First-principles data

rev-vdW-DF2//r2SCAN+rVV10 gives the etch step *Ga + *NH2 + HCl(g) + H2O(g) → *Ga-Cl + H2O(g) + NH3(g) (HCl turning NH2 into NH3, with H2O as the proton's relay) on GaN(0001) surface with 3/4 ML NH2 and 1/4 ML NH3 atop the surface Ga atoms (cell area 1.05 nm²) (remark: not checked against measurements; the polar slab has an unscreened field; the saddle may be that of another motion) an activation barrier (from an intermediate) of 0.97 eV, a transition-state energy (relative to the separated reactants) of -0.40 eV and a reverse barrier (from the adsorbed products) of 1.33 eV.
rev-vdW-DF2//r2SCAN+rVV10 predicts that the reaction BH2* → BH* + H* (decomposition of an adsorbed fragment; the group's H moves to a surface C atom that is two bonds from its site) at two neighbouring top atoms (C-BH2 and bare C) on otherwise hydrogen-terminated diamond (111) (simulation cell of area 0.88 nm²) (remark: r2SCAN+rVV10 missed its lab check on barriers) has an activation barrier of 0.83 eV and a reverse barrier of 0.72 eV.
rev-vdW-DF2//r2SCAN+rVV10 gives the reaction O-H* + GaMe3 → O-GaMe2* + CH4 (first ligand exchange) on hydroxylated Al2O3(0001) of the α phase, with 5.1 terminal and 5.1 bridging OH groups per nm² (simulation cell of area 1.37 nm²) (remark: r2SCAN+rVV10 missed its lab check on barriers) an activation barrier (from the adsorbed state) of 0.66 eV, a transition-state energy (relative to the separated reactants) of -0.09 eV and a reverse barrier (from the adsorbed products) of 1.75 eV.
RPBE//r2SCAN+rVV10 predicts that the etch step *InCl2 + Cl2(g) → *InCl2-Cl + Cl (on 1 As) (Cl2 splitting its Cl-Cl bond; once the site has reacted with 2 Cl2) on bare InAs(110) (1.57 nm² cell) (remark: not checked against measurements; a higher saddle may lie on the way; a lower path may exist; the saddle covers only a later part of the step; the saddle may be that of another motion) has an activation barrier (from the adsorbed state) of 0.14 eV and a transition-state energy (relative to the separated reactants) of 0.00 eV.
rev-vdW-DF2//r2SCAN+rVV10 gives the reaction AlMe3 → AlMe2* + Me* (dissociative adsorption) on bare GaAs(110) (1.35 nm² cell) (remark: r2SCAN+rVV10 missed its lab check on barriers) an activation barrier (from the adsorbed state) of 0.25 eV, a transition-state energy (relative to the separated reactants) of -0.70 eV and a reverse barrier of 0.35 eV.
RPBE//r2SCAN+rVV10 predicts that the reaction Al-O-H* + SiMe3(NMe2) → Al-O-SiMe3* + HNMe2 (next cycle's ligand exchange; following O-H* + AlMe3 → O-AlMe2* + CH4 and then O-AlMe2* + H2O → O-AlMe(OH)* + CH4 and then O-AlMe(OH)* + H2O → O-Al(OH)2* + CH4; the grafted Al is bonded to one O and one OH of the surface) on α-cristobalite SiO2(101) with 4.9 single silanols per nm² (1.63 nm² cell) (remark: r2SCAN+rVV10 missed its lab check on barriers; a higher saddle may lie on the way; the barrier may be largely the molecule's release from another site; the saddle covers only a later part of the step; the starting surface has a lower form) has an activation barrier (from the adsorbed state) of 1.22 eV and a transition-state energy (relative to the separated reactants) of 1.07 eV.
HSE06-D3(BJ)//r2SCAN+rVV10 gives the etch step (*Ge)SiH2F + HF(g) → *GeH + SiH2F2(g) (HF breaking the last Si-Ge back bond) on Ge(111), with one H on each top Ge atom (1.25 nm² cell) (remark: r2SCAN+rVV10 missed its lab check on barriers) an activation barrier (from the adsorbed state) of 1.51 eV, a transition-state energy (relative to the separated reactants) of 1.23 eV and a reverse barrier (from the adsorbed products) of 2.31 eV.
RPBE//r2SCAN+rVV10 gives the etch step (*N)2TiF2 + HF(g) + H2O(g) → (*N)TiF3 + *NH + H2O(g) (HF breaking the Ti-N back bond, with H2O as the proton's relay; once the site has reacted with 1 HF; Ti in place of the reacting Si atom; the site also has a dative bond to *NH2) on β-Si3N4(0001) with a NH2 coverage of 6.0 nm⁻² and a NH coverage of 6.0 nm⁻² (cell area 1.50 nm²) (remark: r2SCAN+rVV10 missed its lab check on barriers) an activation barrier (from the adsorbed state) of 1.14 eV, a transition-state energy (relative to the separated reactants) of 0.53 eV and a reverse barrier (from an intermediate) of 0.97 eV.
rev-vdW-DF2//r2SCAN+rVV10 gives the ligand transfer F* + NbCl5 → Cl* + NbFCl4, which hands Cl to a top Al atom (originally bonded to 4 F and 2 O) on amorphous AlOF (1.39 nm² cell) (remark: r2SCAN+rVV10 missed its lab check on barriers; a higher saddle may lie on the way; a lower path may exist; one site of one small amorphous model; the barrier may be largely the molecule's release from another site; the starting site has a lower form) an activation barrier (from the adsorbed state) of 1.33 eV, a transition-state energy (relative to the separated reactants) of -0.07 eV, a reverse barrier (from the adsorbed products) of -0.02 eV and an overall barrier (largest rise from any state to a later one, desorption included) of 1.51 eV.
ωB97M-V//r2SCAN+rVV10 gives the ligand transfer F* + B(OCH3)3 → OCH3* + BF(OCH3)2, which hands OCH3 to a top Hf atom (originally bonded to 5 F and 3 O) on surface-fluorinated monoclinic HfO2(-111) (F coverage: 18.3 atoms/nm²) (cell area 1.31 nm²) (remark: r2SCAN+rVV10 missed its lab check on barriers; a higher saddle may lie on the way; the barrier may be largely the molecule's release from another site; the starting site has a lower form; the surface is metastable, as it has a lower form) an activation barrier (from the adsorbed state) of 1.00 eV and a transition-state energy (relative to the separated reactants) of -0.03 eV.
rev-vdW-DF2//r2SCAN+rVV10 gives the reaction Ga(C2H5)3(g) → Ga(C2H5)2* + C2H5* (dissociative adsorption; Ga(C2H5)2 goes to the P atom and C2H5 to the Ga atom) at the two atoms of one dimer (bare Ga and bare P) on clean GaP(001)-2×4 with mixed dimers (2.36 nm² cell) (remark: r2SCAN+rVV10 missed its lab check on barriers) an activation barrier (from the adsorbed state) of 0.45 eV, a transition-state energy (relative to the separated reactants) of -0.52 eV, a reverse barrier of 0.89 eV and an overall barrier (largest rise from any state to a later one) of 0.45 eV.
HSE06-D3(BJ)//r2SCAN+rVV10 gives the reaction Ge2H6(g) → Ge2H5* + H* (dissociative adsorption) at the two atoms of the upper terrace's last dimer (bare Si and bare Si) on clean Si(001)-2x1, rebonded SB-stepped (surface supercell of 4.73 nm²) (remark: r2SCAN+rVV10 missed its lab check on barriers; the steps were kept buckled, though a level form with spins is lower in some methods) an activation barrier (from the adsorbed state) of 0.50 eV, a transition-state energy (relative to the separated reactants) of -0.46 eV, a reverse barrier of 2.17 eV and an overall barrier (largest rise from any state to a later one) of 0.50 eV.
rev-vdW-DF2//r2SCAN+rVV10 predicts that the reaction N-H* + MgCp2 → N-Mg(C5H5)* + CpH (first ligand exchange) on TiN(111) surface with every next-layer N site occupied by NH (surface supercell of 0.93 nm²) (remark: r2SCAN+rVV10 missed its lab check on barriers) has an activation barrier (largest rise from a minimum to a saddle) of 0.62 eV, a transition-state energy (relative to the separated reactants) of 0.16 eV, a reverse barrier (from the adsorbed products) of 1.25 eV and an overall barrier (largest rise from any state to a later one, desorption included) of 0.62 eV.
RPBE//r2SCAN+rVV10 gives the reaction AlCl3(g) → AlCl2* + Cl* (dissociative adsorption; AlCl2 goes to the N rest atom and Cl to the In adatom) at an adatom and the nearest rest atom (bare In and bare N) on clean InN(000-1)-2×2 with In adatoms (1.30 nm² cell) (remark: r2SCAN+rVV10 missed its lab check on barriers; the saddle may be that of another motion) an activation barrier (from the adsorbed state) of 0.43 eV, a transition-state energy (relative to the separated reactants) of -2.41 eV and a reverse barrier of 0.68 eV.
RPBE//r2SCAN+rVV10 gives the reaction H* + H* → H2(g) (recombinative desorption) at two top atoms that face each other across a trough (Si-H and Ge-H) on Si(110) surface covered with adsorbed hydrogen (surface supercell of 1.25 nm²) (remark: r2SCAN+rVV10 missed its lab check on barriers) an activation barrier of 1.99 eV and a reverse barrier (from the adsorbed products) of 0.25 eV.
r2SCAN+rVV10 predicts that the reaction AlMe3 → AlMe2* + Me* (dissociative adsorption) on Ta(110) clean surface (surface supercell of 1.23 nm²) (remark: this method missed its lab check on barriers; a barrierless path may exist; a lower path may exist) has an activation barrier (from the adsorbed state) of 0.14 eV, a transition-state energy (relative to the separated reactants) of -2.00 eV and a reverse barrier of 0.92 eV.
rev-vdW-DF2//r2SCAN+rVV10 gives the reaction F* + SiF3* → SiF4 (ligand's removal by a reducing agent's fragment; following SiF4 → SiF3* + F*; the grafted Si is bonded to one Al of the surface) on Al(111) clean surface (surface supercell of 1.10 nm²) (remark: not checked against measurements; the reference surface isn't in its lowest form) an activation barrier of 0.25 eV.
rev-vdW-DF2//r2SCAN+rVV10 gives the ligand transfer F* + SiHCl(CH3)2 → Cl* + SiHF(CH3)2, which hands Cl to a top Zr atom (originally bonded to 6 F) on amorphous ZrF4 model (cell area 1.39 nm²) (remark: r2SCAN+rVV10 missed its lab check on barriers; one site of one small amorphous model) an activation barrier (from the adsorbed state) of 0.71 eV, a transition-state energy (relative to the separated reactants) of 0.15 eV, a reverse barrier (from the adsorbed products) of 0.80 eV and an overall barrier (largest rise from any state to a later one, desorption included) of 0.71 eV.
rev-vdW-DF2//r2SCAN+rVV10 gives the reaction WCl5 → WCl4* + Cl* (dissociative adsorption) on Nb(110) clean surface (surface supercell of 1.23 nm²) (remark: r2SCAN+rVV10 missed its lab check on barriers) an activation barrier (from the adsorbed state) of 0.09 eV and a transition-state energy (relative to the separated reactants) of -7.05 eV.
rev-vdW-DF2//r2SCAN+rVV10 gives the reaction AlMe2* → AlMe* + Me* (further dissociation; following AlMe3 → AlMe2* + Me*; the grafted Al is bonded to three Co of the surface) on Co(0001) clean surface (surface supercell of 0.84 nm²) (remark: not checked against measurements) an activation barrier (largest rise from a minimum to a saddle) of 0.09 eV and a reverse barrier of 0.53 eV.
r2SCAN+rVV10 predicts that the reaction H2 → H* + H* (dissociative adsorption) on bare InP(110) (1.47 nm² cell) (remark: this method missed its lab check on barriers) has an activation barrier (from the adsorbed state) of 1.46 eV, a transition-state energy (relative to the separated reactants) of 1.36 eV, a reverse barrier of 1.21 eV and an overall barrier (largest rise from any state to a later one) of 1.46 eV.
RPBE//r2SCAN+rVV10 predicts that the etch step *OH + *OH → *O + H2O(g) (H2O forming from OH and a neighbouring OH; once the site has reacted with 2 HBr) on pristine (111) facet of bixbyite-phase In2O3 (in-plane cell area of 1.78 nm²) (remark: not checked against measurements; the initial surface may have a lower form) has an activation barrier of 1.35 eV.
HSE06-D3(BJ)//r2SCAN+rVV10 gives the etch step PF3(g) → F (on 2 Mg) + PF2 (on 2 Mg and 1 O), with the surface's Mg-O parted (PF3 breaking its P-F bond) on MgO(100) (clean surface) (in-plane cell area of 1.41 nm²) (remark: not checked against measurements; the path starts from an adduct; the saddle covers only a later part of the step; the saddle may be that of another motion) an activation barrier (from the start of the path) of 1.09 eV and a transition-state energy (relative to the separated reactants) of -0.35 eV.
r2SCAN+rVV10 predicts that the reaction Al-O + HCl → Al-Cl + H-O of one molecule with one Al-O bond in amorphous-phase Al2SiO5 (one representative bond of length 1.81 Å between the attacked Al (bound to 4 O) and the departing O (bound to 1 Si and 2 Al, at 112° and 122° to the bond)) (remark: barely checked against measurements; a learned potential made the glass; other bonds change too; probably about 0.2 eV too low, to judge by coupled cluster on molecules; the search is unsure in glasses with a metal; includes the molecule's move from another atom, where it may react more easily) has an activation barrier (from the molecule's lowest state beside the bond) of 2.11 eV.
HSE06-D3(BJ)//r2SCAN+rVV10 gives the reaction In (adatom) + As (top layer) → In (top layer) + As (adatom) (an adatom's exchange into the top layer) on clean Si(001)-(2×1) surface with As as the topmost atomic layer (surface supercell of 2.36 nm²) (remark: not checked against measurements; a higher saddle may lie on the way) an activation barrier of 1.53 eV and a reverse barrier of 0.75 eV.
HSE06-D3(BJ)//r2SCAN+rVV10 predicts that the reaction O-InEt2* + H2O → O-InEt(OH)* + C2H6 (co-reactant's ligand exchange; following O-H* + InEt3 → O-InEt2* + C2H6; the grafted In is bonded to two O of the surface) on a-InGaZnO4 surface with an areal OH density of 6.9 × 10¹⁴ cm⁻² (simulation cell of area 1.16 nm²) (remark: r2SCAN+rVV10 missed its lab check on barriers; one patch of a glass that a learned potential made; other bonds change too; the barrier may be largely the molecule's release from another site) has an activation barrier (from the adsorbed state) of 1.37 eV, a transition-state energy (relative to the separated reactants) of 0.57 eV and a reverse barrier (from the adsorbed products) of 1.39 eV.
rev-vdW-DF2//r2SCAN+rVV10 gives the reaction O-H* + Ga(NMe2)3 → O-Ga(NMe2)2* + HNMe2 (first ligand exchange) on hydroxylated wurtzite ZnO(0001), with 5.6 bridging OH per nm² (1.08 nm² cell) (remark: r2SCAN+rVV10 missed its lab check on barriers; a higher saddle may lie on the way; a more strongly bound state lies off this path; the polar slab has an unscreened field) an activation barrier (from the adsorbed state) of 0.60 eV.
RPBE//r2SCAN+rVV10 predicts that the reaction C(CH3)3* → H* + CH2C(CH3)2(g) (β-hydride elimination; the group's β H atom goes to a surface Sb atom that is bonded to its site) at two bonded surface atoms (Al-C(CH3)3 and bare Sb) on otherwise clean AlSb(110) surface (surface supercell of 1.61 nm²) (remark: not checked against measurements; a lower path may exist) has an activation barrier of 1.84 eV and a reverse barrier (from the adsorbed products) of 0.55 eV.
ωB97M-V//r2SCAN+rVV10 gives the ligand transfer F* + AlCl(CH3)2 → Cl* + AlF(CH3)2, which hands Cl to a top Pb atom (originally bonded to 7 F) on PbF2(111) in the β phase (cell area 1.35 nm²) (remark: r2SCAN+rVV10 missed its lab check on barriers; may include a rearrangement of the surface; no saddle was found; the barrier may be largely the molecule's release from another site) an activation barrier (from the adsorbed state) of 1.66 eV.
HSE06-D3(BJ)//r2SCAN+rVV10 predicts that the reaction O-H* + HfCp(NMe2)3 → O-Hf(C5H5)(NMe2)2* + HNMe2 (first ligand exchange) on hydroxylated hexagonal La2O3(0001), with 10.0 OH per nm² (simulation cell of area 1.20 nm²) (remark: r2SCAN+rVV10 missed its lab check on barriers) has an activation barrier (from the adsorbed state) of 0.30 eV, a transition-state energy (relative to the separated reactants) of -1.31 eV, a reverse barrier (from the adsorbed products) of 0.82 eV and an overall barrier (largest rise from any state to a later one, desorption included) of 0.30 eV.
RPBE//r2SCAN+rVV10 gives the reaction CCTBA → CO* + C11H10Co2O5* (dissociative adsorption) on Pt(111) clean surface (surface supercell of 1.07 nm²) (remark: r2SCAN+rVV10 missed its lab check on barriers; its electronic state is in doubt) an activation barrier (from the adsorbed state) of 0.27 eV, a transition-state energy (relative to the separated reactants) of 0.42 eV, a reverse barrier of 0.50 eV and an overall barrier (largest rise from any state to a later one) of 0.42 eV.
r2SCAN+rVV10 predicts that the etch step *Ge + *OH + HBr(g) → *Ge-Br + H2O(g) (HBr turning OH into H2O; once the site has reacted with 1 HBr) on adsorbate-free rutile GeO2(110) (in-plane cell area of 1.07 nm²) (remark: not checked against measurements; sensitive to the slab's thickness) has an activation barrier (from the adsorbed state) of 0.05 eV, a transition-state energy (relative to the separated reactants) of -0.56 eV and a reverse barrier (from the adsorbed products) of 0.20 eV.